Computed values

Formula  Case  Method  Zero-point correction to the barrier height measured from the adsorbed reactants [eV]  ΔZPE (separated reactants → transition state) [eV]  ΔZPE (separated reactants → separated products) [eV]
hydroxylated α-Al2O3(0001) (15.3 bridging OH nm⁻²)  reaction O-H* + YCp3 → O-Y(C5H5)2* + CpH (first ligand exchange), 1.37 nm² cell  r2SCAN+rVV10  -0.14  -0.19  -0.07